## hydrolytic Si–N scission by liquid H2O in a Si(OH)3-NHSiH3 cluster representing silicon nitride, associative pathway in pure water, 3 extra explicit H2O
LC-ωPBE-D3(BJ)/SMD//B3LYP-D4 results
remark: this method missed its lab check; in ωB97M-V/SMD it lies below a neighboring minimum, so is no barrier from that side
free energy of the second transition state (Si–N bond breaking) relative to the isolated reactants at 25 °C: 25.8 kJ mol⁻¹

## amorphous Al2O3 with 7.2 OH per nm², carrying the product of MoCl5 → MoCl4* + Cl* (with one of the surface's O pulled off it and onto the Mo in the product's settled form, so that the unit has no bond to the surface), reaction MoOCl4* + H2 → MoHCl4(OH)*, 1.11 nm² cell, gas at 10 Pa
transition-state theory on rev-vdW-DF2//r2SCAN+rVV10 results
remark: not checked against measurements; one patch of a glass that a learned potential made; the precursor's own reaction is doubtful; the product can fall back, so it assumes a further step that takes 1 s; the slab has a lower form; with estimated vibrations
log10 of the net turnover frequency in s⁻¹ at 150 °C, neglecting competing reactions: -23.0
log10 of the net turnover frequency in s⁻¹ at 250 °C, neglecting competing reactions: -20.8
log10 of the net turnover frequency in s⁻¹ at 350 °C, neglecting competing reactions: -19.3
log10 of the net turnover frequency in s⁻¹ at 450 °C, neglecting competing reactions: -18.3